First-principles data

formula & symmetry & system & functional & remark & mean electron effective mass [electron masses] \\
\hline
LuAlHfO$_5$ & Amm2 & - & mBJ & - & 0.68 \\
WSSe & - & isolated sheet, uniaxial ε = +1% along the shortest lattice translation & GLLB-SC & - & 0.30 \\
Sc$_2$InAlN$_4$ & R$\bar{3}$m & biaxially strained by +1.2% in the (0001) plane & PBEsol & - & 0.53 \\
ordered Ge$_{0.7}$Si$_{0.3}$ & R3m & - & GFN1-xTB (tight binding) & doubtful: the gap is so narrow that the bands may be inverted & 0.34 \\
ScPb$_2$TaO$_6$ & Pmm2 & - & PBEsol & - & 0.32 \\
GeZr$_2$TiO$_8$ & Pmm2 & in the HfZr$_2$TiO$_8$ lattice & LDA & - & 0.53 \\
ordered WS$_{1.5}$Se$_{0.5}$ & P3m1 & - & LDA & doubtful & 0.46 \\
BeSc$_2$P$_2$S & P$\bar{6}$m2 & under 1.5 GPa & PBE & - & 0.59 \\
PdP$_2$ & C2/c & - & r2SCAN & - & 0.19 \\
WTeMo$_2$O$_{12}$ & P4 & - & PBEsol & doubtful & 0.22 \\
SrMgS2 & R-3m & - & revPBE & - & 0.44 \\
CsAu & Pm-3m & -0.75% uniaxial strain along [111] & PBE & - & 0.27 \\
NaCuS & P4/nmm & - & LDA & - & 0.12 \\
ordered Mg$_{0.75}$Zn$_{0.25}$O & Pm$\bar{3}$m & - & PBEsol & - & 0.27 \\
Suzuki phase Na$_6$MnCl$_8$ & - & +3% [110] uniaxial strain, lateral dimensions fixed & PBEsol & doubtful & 6.95 \\
InAlGa2O6 & Cm, No. 8 & - & LDA & - & 0.25 \\
CrMo$_3$O$_{12}$ & Pm & - & rev-vdW-DF2 & - & 1.45 \\
Li3PS2Se2 & Fmm2 & -4.5% uniaxial strain along [001], other dimensions held & PBEsol & - & 0.57 \\
Al$_3$B$_5$N$_8$ & Pmm2 & - & LDA & - & 0.66 \\
ZrSi$_5$N$_8$ & Pm & - & GFN1-xTB (tight binding) & doubtful & 4.71 \\
Na$_2$CsS$_3$ & Amm2 & - & PBE & - & 0.51 \\
PbSrTi$_2$O$_6$ & P4mm & - & PBEsol & doubtful & 0.63 \\
GaS & P6$_3$mc & - & PBEsol+D3(BJ) & - & 0.49 \\
HfSnGe2O8 & Cmm2 & - & LDA & - & 0.27 \\
Cs$_2$LiAlH$_6$ & Fm$\bar{3}$m & - & PBE & - & 0.45 \\
BAlN$_2$ & P$\bar{4}$m2 & - & PBEsol & - & 0.42 \\
Ag$_5$PS$_4$Cl$_2$ & Amm2 & - & LDA & - & 0.23 \\
InAl$_5$Sb$_6$ & P31m & - & GLLB-SC & doubtful & 0.16 \\
MgGeO$_2$ & Cmc2$_1$ & - & rev-vdW-DF2 & - & 0.42 \\
K$_3$P & P6$_3$/mmc & - & PBE & doubtful: the gap is so narrow that the bands may be inverted & 0.11 \\
GaBP$_2$ & R3m & biaxially strained by -1.6% in the (0001) plane & PBE & doubtful: the gap is so narrow that the bands may be inverted & 0.32 \\
SrCaZr$_2$O$_6$ & P4/mmm & - & PBE & - & 0.52 \\